Simulation summary

amorphous InGaZnO4 generated with a cooling rate of 270 K/ps, O atom (neighbours Ga at 1.84 Å (which has 4 O), Ga at 1.92 Å (4 O), In at 2.24 Å (5 O), In at 2.46 Å (6 O); 3.13 Å from the defect) at an O vacancy (charge +2; the missing O was bonded to 1 In, 1 Ga and 1 Zn; nearest metals Zn at 1.7 Å, In at 2.1 Å, Ga at 2.9 Å, Zn at 3.2 Å and Zn at 3.5 Å); LAK on r2SCAN geometries (remark: such values missed their lab check; a learned potential made the glass; includes a lasting rearrangement of the glass); quadrupole coupling C_Q of ¹⁷O: -2.93 MHz; field-gradient asymmetry η: 0.47